Simulation summary

BaSr₂Hf₃O₉ (space group P4/mmm) by rev-vdW-DF2 -> theoretical maximum gap around the Fermi energy 3.679 eV, theoretical energy gap between occupied and unoccupied states 3.679 eV
Cs4TeHI (space group I4mm) by r2SCAN meta-GGA -> theoretical lowest direct bandgap 2.479 eV
double perovskite La₂NiPtO₆, (010) surface plane, 5.7 Å film by HSE12s -> max. atomic spin moment m_s 1.063 Bohr magnetons
ordered Sn₀.₃₇₅Ge₀.₆₂₅ (space group Cm), neutral Ge vacancy (VGe) (site 2 of 5), 32-atom cell, Ge-rich by HSE06 hybrid DFT (remark: doubtful: it includes the strain energy of another functional's geometry) -> formation energy 1.81 eV
Mn2Ag2AsS6 (space group C2/m) by PET-OMat-S (machine-learned potential) (remark: not the ground state) -> G_VRH 15.05 GPa, polycrystalline Young's modulus (Hill) 40.05 GPa, Poisson's ratio ν_H in the Hill approximation 0.330, polycrystalline longitudinal sound velocity 3.701 km/s, transverse elastic wave velocity in the polycrystal 1.863 km/s, Debye temperature Θ_D from the average sound velocity 226.8 K
NaSnF2Br (space group P21/m), (010) surface, 8.1 Å film by HSE06 hybrid DFT -> theoretical lowest direct bandgap 4.289 eV
VSnS₂Se₂ (space group Pm), Bi substituting for Sn (Bi_Sn) (next to 1 S and 5 Se), 12.5% Bi by PBEsol+DMFT (remark: doubtful: the cells may differ in a second way, such as a distortion that only some of them made, so their differences needn't come from the stated change) -> largest paramagnetic-state d-shell local moment at long times 1.142 Bohr magnetons, maximum equal-time d-shell moment 2.049 Bohr magnetons
VAu3 (space group P4/nmm), (001) surface, 13.3 Å film by HSE06 hybrid DFT -> density of states within about 0.2 eV of the Fermi energy 0.491 states/eV per atom
CdZn3Se3Te (space group R3m), Ag substituting for Cd, 1 in 4 by DFT-LDA -> theoretical maximum gap around the Fermi energy 0.493 eV, theoretical energy gap between occupied and unoccupied states 0.000 eV
Pt5Ni4 (space group C2/m), (100) surface, 8.0 Å film by r2SCAN meta-GGA -> surface energy per unit area 1.96 J m⁻²
Y₂Au₂Pb (space group P4₂/mnm), (100) surface plane, 15.9 Å film by HSEsol -> density of states within about 0.4 eV of the Fermi energy 0.442 states/eV per atom
Ca₂Au₂Zn (space group P4/mbm) by DFT (PBEsol) -> E_form -0.58 eV/atom
Pd₂Au₃Cu (space group C2/m), neutral Au-on-Pd antisite (AuPd) (site 3 of 3), 36-atom cell by HSE06 hybrid DFT -> density of states within about 0.4 eV of the Fermi energy 0.257 states/eV per atom
Ba₃TaSn₂O₉ (space group P2/m) by HSE06 hybrid DFT (remark: doubtful: the average over energy may be far from the value at the Fermi level itself, and can even change the other way) -> density of states within about 0.4 eV of the Fermi energy 0.067 states/eV per atom
cobalt distannide (CoSn₂) (space group I4/mcm) by HSE06 hybrid DFT -> density of states within about 0.4 eV of the Fermi energy 0.330 states/eV per atom
BaY₃Ru, film with its surfaces parallel to the (001) planes, about 13 Å thick (on the ordered crystal's own axes), with La for the outermost Ba by DFT (PBEsol) -> total magnetic moment per atom 0.19 μB per atom